DFT results

formula, symmetry, theory, enthalpy of formation [eV atom⁻¹]
NaMgCo2F8, Cmmm, r2SCAN+U, -2.77
Y3Pt4Al2, C2/m, r²SCAN, -1.22
Na7H5O, Cmcm, r²SCAN, -0.50
Y5SeS4, C2/m, r²SCAN, -2.21
Ca2Pd2Al, C2/c, r²SCAN, -0.79
Ta4GeB3, P6_3/mmc, r²SCAN, -0.64
BaCuSn2, Cmcm, r²SCAN, -0.50
FeCo5, P-1, r²SCAN, -0.06
Zr3C2S, P6_3/mmc, r²SCAN, -1.38
RbLiBaF4, Cmcm, r²SCAN, -3.51
Ti4Ta2WMo2, P-1, r²SCAN, -0.06
Au2Ga2Se3S, C2, r²SCAN, -0.42